crystal & system & functional & remark & E$_{IS}$ relative to neutral site + H$_2$(g) [eV] & energy of the transition state with respect to the neutral site plus free H$_2$ [eV] & energy of the reaction-path end point relative to the neutral site and H$_2$ at infinite separation [eV] \\
\hline
V_O near the SiO$_2$/polar-face 4H-SiC interface (model 3) & 0.6 Å into the amorphous SiO2 from interface 2, the C face, (000-1), of 4H-SiC against SiO2, total charge 0, reaction: Si-C + H2 → Si-H + H-C & r²SCAN+rVV10 & one path at one site in one model; may include a change elsewhere in the stack; not checked against measurements & -0.02 & 2.73 & 0.51 \\